Co2MoSi3 in P-4m2 by PET-OMat-S (machine-learned potential) => heat of formation -0.36 eV/atom